bixbyite indium oxide, O self-interstitial (O_i), C1 geometry, q = 0 by r²SCAN => bond length O-O (at the defect) 1.492 Å, net spin moment 0 μB
bare Ru(0001) slab, reaction [C4H9S]* + Ru(EtCp)2 → EtCp* + [C4H9S]Ru(EtCp) (Ru(EtCp)2 = bis(ethylcyclopentadienyl)ruthenium) at a full inhibitor layer of butanethiol (bound by BuSH → C4H9S* + ½ H2; 5.7 per nm²), supercell area of 1.57 nm² by optB88-vdW//r2SCAN+rVV10 (remark: not checked against measurements; from a constrained structure, not a true saddle) => transition-state energy (relative to the separated reactants) 8.02 eV, activation barrier (from the adsorbed state) 8.77 eV
first transition state in the aqueous cleavage of the Ge-Ge bond of Ge(SiH3)2(OH)-GeH3 (a cluster model of SiGe) by water, 3 further explicit waters, in pure water, associative path; at this point: Ge-O forms and H transfer by ωB97M-V/SMD//B3LYP-D4 => Ge-Ge Wiberg bond order (bond to the leaving group) 0.78, intrinsic atomic orbital charge on the central Ge 0.52 e, intrinsic atomic orbital charge on the leaving Ge 0.06 e, Ge-O Wiberg bond order (forming bond) 0.52
a-InGaZnO4 with interstitial F, fluoride when the charge is -1, F bridging Zn, Zn and In at 2.03, 2.06 and 2.23 Å respectively, Fermi level at the CB minimum, μ_F taken from ½F2 by HISS (remark: a learned potential made the glass; not checked against measurements; one site in one model) => formation energy (charge -1) -4.30 eV
an O vacancy near the interface of Si4O5N2 on Si(001), 0.3 Å into the amorphous Si4O5N2 from interface 1, total charge +1, reaction: Si-H-Si → Si-Si + H on a nearby anion by r2SCAN + harmonic transition-state theory (remark: one path at one site in one model; an end point may not be fully relaxed; more than one step, with one saddle converged; the products have a lower arrangement; only H's modes are counted; no tunnelling; not checked against measurements) => kinetic isotope effect on the reverse rate, hydrogen over deuterium (at 125 °C) 5.1, kinetic isotope effect on the reverse rate, hydrogen over deuterium (at 400 °C) 2.7
ZnO:La (P63mc, [La] = 2.6×10²¹ cm⁻³, 6.25% of Zn sites), periodic dopants in the neutral charge state, lattice vectors of the r2SCAN-relaxed undoped host, spin-orbit effects omitted by LAK on r2SCAN geometries (remark: not checked against measurements) => band velocity relative to the undoped band's (corrected for the array's band folding, at the Fermi surface) 0.99, spectral weight kept by the unfolded band (at the Fermi surface) 85 %, share of the band on La (at the Fermi surface) 5.1 %, share of the band on the replaced atom before doping (at the Fermi surface) 2.7 %
amorphous phase of In-Ga-Zn-O with 4:1:1 cation stoichiometry, Ga atom (bonded to 4 O; 3.44 Å from the defect) at an O vacancy holding two H (charge 0; as two H on metals; the missing O was bonded to 3 In and 1 Ga; nearest metals In at 2.2 Å, In at 2.2 Å, In at 2.2 Å, Ga at 2.3 Å and In at 3.1 Å) by HSE06 on r2SCAN geometries (remark: such values missed their lab check; a learned potential made the glass; the sign means little, as η is near 1) => quadrupole coupling C_Q of ⁷¹Ga 18.3 MHz
cluster of 6 Sn atoms on the bare TiN(100) surface, without surface reaction by PBEsol (remark: the same calculation in r2SCAN+rVV10 missed its lab check; a larger cell may hold a lower, longer shape) => energy of the heaped or upright form less the flat-lying form -0.06 eV
Cu(acac)2 adsorbed on Al-terminated θ-CuAl2(001) precovered with 10.9 O per nm², 1.83 nm² cell, acac: acetylacetonate by r2SCAN+rVV10//rev-vdW-DF2 (remark: the same calculation in rev-vdW-DF2 missed its lab check on clean surfaces; the surface itself rearranges; the layer rearranges into a lower form than its reference; an adsorbed state may be short-lived; it may split as it lands; a bond is so stretched that an adsorbate may be little more than its pieces; it binds differently on the clean surface) => change in adsorption energy from the clean surface (positive if weaker) -0.10 eV
single layer of SnS-type SnTe, biaxial strain: +4%, starting geometry for relaxation: polar by LDA (remark: not checked against measurements) => 2D stress along the armchair axis (positive if tensile) 1.82 N/m, 2D stress along the zigzag axis (positive if tensile) 2.32 N/m
the aqueous cleavage of the Si-O bond of Si(OSiH3)2(CH3)-OSiH3 (a cluster model of a low-k organosilicate) by HF with H3O⁺, 3 further explicit waters, etchant at 1 mol/L, its parts already together, an alternative to the lowest path found, associative path by ωB97M-V/SMD//B3LYP-D4 (remark: this method missed its lab check) => Gibbs energy barrier at 25 °C (largest rise from the reactants or any minimum reached first) 85.3 kJ/mol
zinc-blende SiGe (F-43m), interstitial B, an ordered alloy, charge +1, C3v symmetry, local vibrational mode: the 2nd highest of 3 found about its light atoms, mostly of atoms other than the defect's B, in a phonon gap by r²SCAN (remark: the structure may be metastable in r2SCAN; further local modes may be missing) => share of the mode's kinetic energy (on a nearby Si, the higher in share of 2 such) 0.03, share of the mode's kinetic energy (on a nearby Si, the lower in share of 2 such) 0.03
reactant complex of the gas-phase reaction Si(CH3)3(NHSi(CH3)3) + Si(O)(OSiH3)3 → Si(CH2)(CH3)2(NHSi(CH3)3) + Si(OH)(OSiH3)3, doublet; second reactant: a molecular model of a non-bridging oxygen, which is an Si-O radical; surface modeled: silica by r2SCAN-D4//ωB97X-D3(BJ) (remark: not checked against measurements) => enthalpy at 298 K relative to the separated reactants -80.4 kJ/mol
parallel bilayer of InSe in AbbA AbbA stacking, compressive normal stress of 1 GPa across the layers, letters run bottom to top, capital letters denote anions by optB86b-vdW (remark: not checked against measurements; sensitive to the choice of valence shells) => energy (enthalpy) relative to AbbA BccB stacking 157.68 meV per unit cell, interlayer spacing between the facing atomic planes 3.571 Å
Si2H6* → 2 SiH3* on Si-precovered Ir(111) (7.8 Si/nm²), A = 1.03 nm² by optB88-vdW//rev-vdW-DF2 (remark: not checked against measurements) => reaction energy (each species adsorbed separately) -1.22 eV
a regular Zn-O bond near the interface of amorphous SiO2 on amorphous InGaZnO4 (model 2), 0.1 Å into the amorphous SiO2 from interface 1, total charge 0, reaction: Zn-O + HF → Zn-F + H-O by r²SCAN (remark: one path at one site in one model; may include a change elsewhere in the stack; not checked against measurements) => energy of the initial state relative to the neutral site alone and HF in the gas -0.02 eV, energy of the transition state relative to the neutral site alone and HF in the gas 0.44 eV, energy of the final state relative to the neutral site alone and HF in the gas -0.53 eV